DFT results

r²SCAN + T-matrix and Boltzmann transport run on 3C-SiC (F-43m), F on C's site, charge +1, F relaxed off the site, no free-carrier scattering, 1e20 defects/cm³ (remark: this method missed its lab check on dopants that give free carriers; its structure depends on the supercell's size) finished: mean phonon-defect scattering rate from the mass change alone (2 THz) = 0.0041 ns⁻¹, mean phonon-defect scattering rate from the mass change alone (3 THz) = 0.022 ns⁻¹, mean phonon-defect scattering rate from the mass change alone (4 THz) = 0.075 ns⁻¹, mean phonon-defect scattering rate from the mass change alone (6 THz) = 0.48 ns⁻¹, mean phonon-defect scattering rate from the mass change alone (8 THz) = 2.3 ns⁻¹, mean phonon-defect scattering rate from the mass change alone (12 THz) = 2.6 ns⁻¹
RPBE on rescaled rev-vdW-DF2 geometries run on Mg_Si in CoSi(100) (Co/Si-terminated, site depth 3.0 Å) (remark: the same calculation in rev-vdW-DF2 missed its lab check on pure metals) finished: segregation energy (from the like site 4.4 Å deep, negative if this site is favored) = 0.00 eV
HSE06 run on polar orthorhombic (Pca21) ZrO2 with Gd on 6.25% of the cation sites, Ce on 3.12% of the cation sites and compensating vacancies on 1.56% of the O sites, stress-free, one quasi-random Zr29Gd2CeO63 cell, single domain, axis 1 the long one and 3 along the polarization as counted from fluorite (remark: not checked against measurements) finished: piezoelectric constant e33 = -1.21 C/m², piezoelectric constant e31 = -1.53 C/m², piezoelectric constant e32 = -1.63 C/m², piezoelectric constant e15 = -0.20 C/m², piezoelectric constant e24 = 0.66 C/m²
LAK on r²SCAN geometries run on non-crystalline In–Ga–Zn oxide with [In]:[Ga]:[Zn] = 3:1:2, Ga atom (bonded to 4 O at 1.83 to 1.89 Å) (the lower in coupling of 2 such), defect-free, melt-quenched sample 5 (remark: such values missed their lab check; a learned potential made the glass) finished: quadrupole coupling C_Q of ⁷¹Ga = 15.2 MHz
TASK on r²SCAN geometries run on 3C polytype of SiC (F-43m) with indium substituting for 3.7% of the carbon at a dopant density of 1.8×10²¹ cm⁻³, regularly spaced neutral dopants, constrained to the pristine r2SCAN cell, no SO coupling (remark: not checked against measurements) finished: calculated mean energy of the lowest majority-spin impurity band in the gap (above the valence band edge) = 1.31 eV, calculated bottom of the lowest majority-spin impurity band in the gap (above the valence band edge) = 0.84 eV, calculated top of the lowest majority-spin impurity band in the gap (above the valence band edge) = 2.41 eV, filling of the lowest majority-spin impurity band in the gap = 100 %, share on In of the lowest majority-spin impurity band in the gap = 34 %, share on In's neighbors of the lowest majority-spin impurity band in the gap = 28 %
harmonic transition-state theory on r²SCAN+rVV10//rev-vdW-DF2 run on MoSi2(110) surface step SiHCl3(a) → SiCl3(a) + H(a) (tetragonal phase, Mo/Si-terminated) (remark: the same calculation in rev-vdW-DF2 missed its lab check on barriers; the saddle is mainly another motion than the bond's breaking) finished: log10 of the forward rate constant in s⁻¹ (200 °C) = 10.0, log10 of the forward rate constant in s⁻¹ (300 °C) = 10.4, log10 of the forward rate constant in s⁻¹ (400 °C) = 10.6, log10 of the backward rate constant in s⁻¹ (300 °C, per site at unit coverages) = 11.1, log10 of the reaction probability per collision from the gas (300 °C) = 0.0
transition-state theory on r²SCAN+rVV10 run on bare TiN(100) slab, reaction Ru(chd)(CO)3 → Ru(chd)(CO)2* + CO* (Ru(chd)(CO)3 = tricarbonyl(1,3-cyclohexadiene)ruthenium) at a full inhibitor layer of butanal (bound by butanal → C4H7O* + ½ H2; 5.6 per nm²), less one molecule per cell,, surface cell area 1.78 nm², p = 10 Pa (remark: not checked against measurements; its electronic state is in doubt; with estimated vibrations) finished: log10 of the prefactor of the reaction from the adsorbed state in s⁻¹ (250 °C) = 11.3, log10 of the rate constant of the reaction from the adsorbed state in s⁻¹ (250 °C) = -5.0
LDA run on oxygen-deficient Mg-doped rutile TiO2 (1 Ti-site Mg and 1 O vacancy in 8 f.u.), pseudomorphic (110) film on MoO2, lowest-energy arrangement identified, space group P1, parent rutile axes, a ≤ b (remark: not checked against measurements; for one orientation of the dopants; undoped rutile TiO2 comes out much too soft; includes local shifts around the defects) finished: mean polar displacement of Ti along a = 0.023 Å, mean polar displacement of Ti along b = 0.020 Å, mean polar displacement of Ti along c = 0.073 Å
r²SCAN+rVV10 run on hydroxylated wurtzite ZnO(0001) with 5.6 bridging OH/nm², reaction O-H* + SiH2Cl2 → O-SiH2Cl* + HCl (first ligand exchange), 1.08 nm² surface cell (remark: not checked against measurements; a more strongly bound state lies off this path; the polar slab has an unscreened field) finished: adsorption energy before reaction (negative if bound) = -1.57 eV
r²SCAN+rVV10 run on GaF3(01-12) with one added GaF3 unit, reaction Ga* + F* + SiCl4(g) → GaCl* + SiFCl3(g) at the added Ga atom (originally bonded to 6 F), 2.01 nm² surface cell (remark: not checked against measurements) finished: reaction energy of the ligand's uptake = -0.85 eV
HSE06 run on Mn on Mo's site beside a vacancy of Te in free-standing monolayer 2H-MoTe2 (remark: the spin is unsure; may be a broken-symmetry spin state; such sites, shapes and spins missed their lab check) finished: net spin moment (charge +1) = 0.0 μB, net spin moment (charge 0) = 1 μB, net spin moment (charge -2) = 5 μB
HSE06-D3(BJ)//r²SCAN+rVV10 run on Si(100)-2×1:Cl, with a single Cl on every dimer atom, reaction Ru(dmbd)(CO)3 → Ru(dmbd)(CO)2* + CO (Ru(dmbd)(CO)3 = tricarbonyl(2,3-dimethylbutadiene)ruthenium), 1.18 nm² supercell (remark: not checked against measurements) finished: reaction energy (from the separated reactants to the adsorbed products) = 1.03 eV, reaction energy (from the separated reactants to the separated products) = 1.21 eV, desorption energy of the gaseous product = 0.18 eV
RPBE//rev-vdW-DF2 run on reaction Ru(cymene)(tmm)* → Ru(CH2C(CH)CH2)(cymene)* + H* on Ru(0001), cymene: p-cymene, tmm: trimethylenemethane (remark: this method puts whole depositions too far uphill) finished: reaction energy (each species adsorbed separately) = -2.88 eV
r2SCAN run on La4Al5Br2 (No. 65), r²SCAN geometry, c < a < b setting finished: ballistic conductance per area (across the (001) plane) = 0.192 ×10¹⁵ S/m², ballistic conductance per area (across the (100) plane) = 0.122 ×10¹⁵ S/m², ballistic conductance per area (across the (010) plane) = 0.127 ×10¹⁵ S/m², ballistic conductance per area (across the (110) plane) = 0.135 ×10¹⁵ S/m², ballistic conductance per area (across the (101) plane) = 0.189 ×10¹⁵ S/m², ballistic conductance per area (across the (011) plane) = 0.192 ×10¹⁵ S/m²
r2SCAN run on amorphous InGaZnO4, O atom (bonded to 3 In; to 4 In without the defect; 2.45 Å from the defect) at an O vacancy holding one H (charge -1; as H on metal; the missing O was bonded to 3 In and 1 Zn; nearest metals In at 2.1 Å, Zn at 2.3 Å, In at 2.5 Å, In at 2.8 Å and Ga at 3.0 Å) (remark: such values missed their lab check; a learned potential made the glass; it may ionize in a larger cell; metals trap two of the electrons, and in HSE06 such forms are almost never as stable as charge +1; includes a lasting rearrangement of the glass) finished: quadrupole coupling C_Q of ¹⁷O = 6.20 MHz, field-gradient asymmetry η = 0.78
PBEsol ΔSCF on r²SCAN+rVV10 geometries run on surface-hydroxylated bixbyite-structured Y2O3(111) bearing 3.1 bridge-bonded OH per nm², S atom (in C2H5S; bonded to C, and to 3 Y of the surface) of the adsorbed product of the step OH* + EtSH → SEt* + H2O, adsorbate coverage of 0.52 per nm² (remark: its lab check passed, but had no case like this; the product may have lower forms) finished: core-level S 2p3/2 binding energy (from the vacuum level of the adsorbate-free surface, calibrated to one measured line) = 165.81 eV
PBEsol ΔSCF on r²SCAN+rVV10 geometries run on Mo(110), with half a layer of O in threefold hollows (2×1), C atom (bonded to 3 H and O; C-O 1.40 Å; one of 2 alike) of intact adsorbed Hf(OMe)4, coverage 0.89 per nm² (remark: not checked against measurements; the hole is probably overscreened in this small cell) finished: core-level C 1s binding-energy shift (relative to C bonded to 3 H and O in gaseous Hf(OMe)4, after adding the adsorbate-free surface's work function) = -0.39 eV
r2SCAN run on alpha-quartz silicon dioxide, Ge_{Si}-V_{Si}, net charge 0 e (remark: such values missed their lab check) finished: initial-state O 1s binding-energy shift from the perfect crystal (one atom 3.1 Å from the defect's centre) = -0.21 eV, initial-state O 1s binding-energy shift from the perfect crystal (one atom 3.3 Å from the defect's centre) = -0.02 eV, initial-state O 1s binding-energy shift from the perfect crystal (one atom 3.6 Å from the defect's centre) = 0.17 eV, initial-state O 1s binding-energy shift from the perfect crystal (one atom 3.7 Å from the defect's centre) = -0.14 eV, initial-state O 1s binding-energy shift from the perfect crystal (one atom 4.2 Å from the defect's centre) = 0.19 eV, initial-state O 1s binding-energy shift from the perfect crystal (one atom 4.3 Å from the defect's centre) = 0.10 eV
rev-vdW-DF2 run on substitutional C at the Si site 2.1 Å below the Sc-terminated ScSi(010) surface, axes c < a < b finished: height of C above the clean surface's top atoms = -2.32 Å, displacement of C from the lattice site = 0.36 Å, distance from C to the nearest Si = 2.06 Å, distance from C to the nearest Sc = 2.37 Å, Bader charge of C = -1.95 e, largest displacement of a host atom = 0.43 Å
r2SCAN run on molybdenum phosphide (MoP) (No. 187), unsupported nanowire of diameter 1.18 nm with its axis along [0001], made, Mo12P12 per period, 24 atoms in total (remark: another spin state competes) finished: density of states at the Fermi level = 0.539 states/(eV atom)
r2SCAN run on hafnium diboride (HfB2) (No. 191), vacancy-mediated copper diffusion, substituting for Hf, as a complex with a vacant Hf site finished: Bader charge of Cu (at the transition state) = 0.16 e, magnetic moment of Cu (at the transition state) = 0.0 μB, relaxation volume (at the transition state) = 1.3 Å³, shortest Cu-B distance (at the transition state) = 2.15 Å, shortest Cu-Hf distance (at the transition state) = 2.65 Å
r2SCAN run on interstitial C at the coincidence interface of C54 TiSi2(001) with Si-terminated 3C-SiC(111), most stable interstitial site, one solute atom per 0.59 nm², matched at 3:7 surface cells, rotated by 10.7°, SiC strained by 1.6% and 1%, with a the shortest axis and c the longest (remark: not checked against measurements; an idealized interface, with no sites tried inside the SiC) finished: segregation energy from an interstitial site in bulk TiSi2 (negative if bound) = -1.90 eV
r²SCAN+rVV10 run on polar orthorhombic (Pca21) ZrO2 with Zn on 6.25% of the cation sites and compensating vacancies on 3.12% of the O sites, stress-free, one quasi-random Zr30Zn2O62 cell, single domain, axis 1 the long one and 3 along the polarization as counted from fluorite (remark: not checked against measurements) finished: elastic constant C44 = 67 GPa, elastic constant C55 = 68 GPa, elastic constant C66 = 88 GPa
LAK on r²SCAN geometries run on a-Ga2O3, O vacancy (charge +1; the missing O was bonded to 4 Ga; nearest metals Ga at 1.7 Å, Ga at 2.1 Å, Ga at 2.2 Å, Ga at 2.3 Å and Ga at 3.3 Å) (remark: not checked against measurements; a learned potential made the glass; this form is never the stable one in HSE06) finished: standard deviation of the whole ESR pattern from In, Ga and H hyperfine splittings = 114.6 mT, standard deviation of the whole ESR pattern from In, Ga and H hyperfine splittings (without the nucleus that adds most) = 7.4 mT, participation ratio of the spin (as a share of a cell of about 180 atoms) = 0.030